DFT results

We ran HSE06 + SOC on n-type carriers in ZnIn2Te4 (zinc indium telluride) (P-42m, tetragonal) and found that its thermopower S with 1e+18 carriers/cm³ at 300 K is -383 uV/K, its thermopower S with 1e+19 carriers/cm³ at 300 K is -207 uV/K and its thermopower S with 1e+20 carriers/cm³ at 300 K is -75 uV/K.
When n-type carriers in HoAuSn (F-43m, cubic) is calculated with HSE06, the thermopower S with 1e+18 carriers/cm³ at 300 K is -302 uV/K, the thermopower S with 1e+19 carriers/cm³ at 300 K is -315 uV/K, the thermopower S with 1e+20 carriers/cm³ at 300 K is -135 uV/K and the thermopower S with 1e+21 carriers/cm³ at 300 K is -30 uV/K.
When holes in K2Cd2O3 (P21/c) is calculated with HSE06 + SOC, the thermopower S with 1e+18 carriers/cm³ at 300 K is 553 uV/K, the thermopower S with 1e+19 carriers/cm³ at 300 K is 359 uV/K, the thermopower S with 1e+20 carriers/cm³ at 300 K is 197 uV/K and the thermopower S with 1e+21 carriers/cm³ at 300 K is 88 uV/K.
We ran HSE06 + SOC on electrons in Ca2BN2H (Pnma) and found that its thermopower S with 1e+18 carriers/cm³ at 300 K is -606 uV/K, its thermopower S with 1e+19 carriers/cm³ at 300 K is -408 uV/K, its thermopower S with 1e+20 carriers/cm³ at 300 K is -216 uV/K and its thermopower S with 1e+21 carriers/cm³ at 300 K is -67 uV/K.
We ran r2SCAN + SOC on n-type carriers in ordered GeSe0.75S0.25 (Pmn21, orthorhombic) (remark: The undoped crystal's own electrons and holes change the coefficient by 10 μV/K or more up to 10¹⁸ per cm³ at 900 K, and the second set's often at heavier doping and lower temperature too. Those values hang on the gap, and on giving electrons and holes the same relaxation time. r2SCAN usually makes a gap too narrow. HSE06 gives these bands a gap of 1.11 eV) and found that its thermopower S with 1e+18 carriers/cm³ at 300 K is -492 uV/K, its thermopower S with 1e+19 carriers/cm³ at 300 K is -301 uV/K, its thermopower S with 1e+20 carriers/cm³ at 300 K is -151 uV/K and its thermopower S with 1e+21 carriers/cm³ at 300 K is -60 uV/K.
When hole carriers in SbO2 (diantimony tetroxide) (Pnna, orthorhombic) is calculated with r2SCAN + SOC, the thermopower S with 1e+18 carriers/cm³ at 300 K is 701 uV/K, the thermopower S with 1e+19 carriers/cm³ at 300 K is 503 uV/K, the thermopower S with 1e+20 carriers/cm³ at 300 K is 306 uV/K and the thermopower S with 1e+21 carriers/cm³ at 300 K is 120 uV/K.
When electrons in Li3Ba2NbN4 (C2/c) is calculated with r2SCAN + SOC, the thermopower S with 1e+18 carriers/cm³ at 300 K is -680 uV/K, the thermopower S with 1e+19 carriers/cm³ at 300 K is -481 uV/K, the thermopower S with 1e+20 carriers/cm³ at 300 K is -285 uV/K and the thermopower S with 1e+21 carriers/cm³ at 300 K is -105 uV/K.
We ran HSE06 + SOC on hole carriers in Ag4CdSi2S7 (Cc, monoclinic) and found that its thermopower S with 1e+18 carriers/cm³ at 300 K is 573 uV/K, its thermopower S with 1e+19 carriers/cm³ at 300 K is 375 uV/K, its thermopower S with 1e+20 carriers/cm³ at 300 K is 179 uV/K and its thermopower S with 1e+21 carriers/cm³ at 300 K is 18 uV/K.